Computed values

r2SCAN meta-GGA run on trigonal Zr3HfCN3 (P3m1), substitutional O impurity at the N site (O_{N}) (next to 1 C, 3 Hf, 1 N and 3 Zr), 16.7% O doping finished: electronic density of states near the Fermi level (within about 0.4 eV) = 0.237 states/eV per atom